Calculated properties

[mBJ] ordered ZnSe0.5Te0.5 (R3m), Bi atom occupying a Se lattice site, 14.3% Bi (remark: doubtful): total spin magnetic moment of the cell = 1 Bohr magnetons
[EAM (force field)] ordered W0.5Mo0.5 (Cmmm), (010)-oriented surface, 6.8 Å film: E_surf = 2.38 J/m²
[PBEsol] BaSrSnTiO6 (Pmmm) (remark: doubtful: the cell and its end members may not have kept one structure): mixing enthalpy with respect to P4/mmm Ba2SnTiO6 and P4/mmm Sr2SnTiO6 = 2.721 meV/atom
[PBE] HfZr2N3 (P-3m1): formation energy per atom = -1.80 eV/atom
[PET-OMAD-S (machine-learned potential)] Ru3Rh (Cmcm): volume per atom = 13.3 Å³/atom
[r²SCAN] CoNiAl2 (P21): DOS within ~0.2 eV of EF = 0.733 states/eV per atom
[PBEsol] NiZn, (110) film, about 8 Å thick, with Pt for the outermost Zn (remark: doubtful): DOS within ~0.2 eV of EF = 1.215 states/eV per atom, spin polarization around the Fermi energy = -24.01 %
[LDA] PbSnSSe (R3m), (11-20)-oriented surface, 8.5 Å film (remark: doubtful: it includes the strain energy of another functional's geometry): E_surf = 0.48 J/m²